First-principles data

HSE06 predicts that K4SnF3 (I-43m, No. 217) has a calculated minimum direct band gap of 2.77 eV and a calculated band gap including spin-orbit coupling of 2.73 eV. r2SCAN+rVV10 predicts that BaLa2O4 (Cmc21) has a calculated minimum direct band gap of 3.42 eV. HSE06 gives calcite CaCO3 a calculated minimum direct band gap of 7.31 eV. HSE06 predicts that Al4Mo2O9 (P-3c1, No. 165) has a calculated minimum direct band gap of 3.15 eV and a crystallographic density D_x of 5.27 g cm⁻³. HSE06 gives SrPa2O6 (Immm, No. 71) a calculated minimum direct band gap of 4.56 eV and a calculated band gap including spin-orbit coupling of 4.45 eV. HSE06 predicts that NH4RbCd2F6 (Pmn2_1, No. 31) has a calculated minimum direct band gap of 5.36 eV and a calculated band gap including spin-orbit coupling of 5.35 eV. r2SCAN predicts that Zr3TiO8 (Ia-3, No. 206) has a calculated minimum direct band gap of 3.17 eV. HSE06 gives MgCdGeTe4 (I-4) a calculated minimum direct band gap of 1.55 eV and a calculated band gap including spin-orbit coupling of 1.25 eV. HSE06 gives ZnAu2SnS4 (I-4, No. 82) a calculated minimum direct band gap of 0.48 eV and a calculated band gap including spin-orbit coupling of 0.38 eV. When Mg3Si2O5(OH)4 (P31m) is measured, the density is 2.53 g/cm³ (lizardite). HSE06 predicts that lizardite (Mg3Si2O5(OH)4) (P31m, No. 157) has a calculated minimum direct band gap of 6.28 eV, a crystallographic density D_x of 2.54 g cm⁻³ and an energy relative to competing phases of -13 meV atom⁻¹. HSE06 predicts that LiV6O7 (R-3) has a calculated minimum direct band gap of 1.31 eV, a crystallographic density D_x of 5.25 g cm⁻³ and an energy relative to competing phases of 14 meV atom⁻¹. HSE06 predicts that Mg2AlO2N (I4/mmm, No. 139) has a calculated minimum direct band gap of 5.83 eV. HSE06 predicts that Be4TeSe3 (Pmn21) has a calculated minimum direct band gap of 3.69 eV and a calculated band gap including spin-orbit coupling of 3.49 eV. Experimentally, GaAs (sphalerite, F-43m) has a band gap of 1.43 eV (at Γ). LDA predicts that 4H-GaAs (P6_3mc, No. 186) has a calculated minimum direct band gap of 0.50 eV. HSE06 gives Sb2TeSe3 (P1, No. 1) a calculated minimum direct band gap of 1.08 eV and a calculated band gap including spin-orbit coupling of 1.00 eV. HSE06 gives B7C2N7 (Cm, No. 8) a calculated minimum direct band gap of 3.19 eV.